Calculated properties

compound	symmetry	system	theory	remark	calculated band gap in the photodiode [eV]
tetragonal BaCuSF	No. 129	-	HSE06, with r2SCAN's spin-orbit correction	-	2.81
2H-WTe2	-	-	HSE06, with r2SCAN's spin-orbit correction	-	1.05
cubic ordered ZnSe0.75S0.25	No. 215	-	HSE06, with r2SCAN's spin-orbit correction	-	2.40
ZnIn2TeSe3	P2/m	-	HSE06, with r2SCAN's spin-orbit correction	-	1.30
Li3CuO3	P42/mnm	-	HSE06, without spin-orbit coupling	-	2.89
orthorhombic MgCrO4	No. 63	-	HSE06, without spin-orbit coupling	-	3.78
Zn2GeSiN4	P21	-	HSE06, with r2SCAN's spin-orbit correction	-	4.16
La3AsS6	Cmc21	-	HSE06, with r2SCAN's spin-orbit correction	-	2.61
La3YO6	Ia-3	wavelength: 193, thickness: 2000, diameter: 80, bias: 5, gap: HSE06, bands: semilocal	HSE06, with r2SCAN's spin-orbit correction	-	4.54
Li2SiO3	Cmc21	wavelength: 193, thickness: 2000, diameter: 50, bias: 3, gap: HSE06, bands: semilocal, hole mobility: 1	HSE06, without spin-orbit coupling	with an input set by hand	7.17
monoclinic Bi3SbSe6	No. 11	-	HSE06, with r2SCAN's spin-orbit correction	-	0.89
YAP (YAlO3)	-	-	HSE06, with r2SCAN's spin-orbit correction	-	7.35
tetragonal Tl2MgSnTe4	No. 121	wavelength: 530, thickness: 500, diameter: 5, bias: 0, gap: HSE06, bands: semilocal	HSE06, with r2SCAN's spin-orbit correction	-	0.82
monoclinic PdSeO4	No. 15	-	HSE06, with r2SCAN's spin-orbit correction	-	3.24
rock-salt BaTe	-	-	HSE06, with r2SCAN's spin-orbit correction	-	2.08
triclinic SrCaYBiO6	No. 2	-	HSE06, with r2SCAN's spin-orbit correction	-	3.85
orthorhombic ZrGeTe4	No. 36	-	HSE06, with r2SCAN's spin-orbit correction	-	0.65
monoclinic Ag3CdI3	No. 12	-	HSE06, with r2SCAN's spin-orbit correction	-	1.06
SrGa2S4	Cccm	-	HSE06, with r2SCAN's spin-orbit correction	-	3.85
orthorhombic SnAsSe	No. 52	-	HSE06, with r2SCAN's spin-orbit correction	-	1.62
hexagonal AgAlO2	No. 194	-	HSE06, with r2SCAN's spin-orbit correction	-	2.84
orthorhombic Sr5TaN5	No. 57	-	HSE06, with r2SCAN's spin-orbit correction	-	2.06
orthorhombic KCuSc2Se4	No. 63	-	HSE06, with r2SCAN's spin-orbit correction	-	1.47
K2PbO3	Cmc21	-	HSE06, with r2SCAN's spin-orbit correction	-	2.75